First-principles data

MgIn2HfO6 [P-3m1] was studied in r²SCAN, where its mass density equals 6.926 g/cm^3, its mean nearest-neighbour distance equals 2.089 Å, its cell length a equals 3.481 Å, its cell length c equals 12.07 Å and its average distance from the In site to the atoms in its nearest-neighbour shell equals 1.994 Å.
When NbC (NaCl type, Fm-3m) at ambient pressure is measured, the density is 7.785 g/cm³ (theoretical density). rock-salt NbC (at 10 GPa) was studied in GGA-PBE, where its mass density equals 8.014 g/cm^3, its mean nearest-neighbour distance equals 2.215 Å and its shortest Nb nearest-neighbor distance equals 2.215 Å.